Compound  Space group  Theory  Shear modulus G [GPa]  E [GPa]
Ba2Sr4Y3W6N18  C2/m, no. 12  r²SCAN  78  201
Sc3SiSe2  C2/c, no. 15  r2SCAN+rVV10  59  144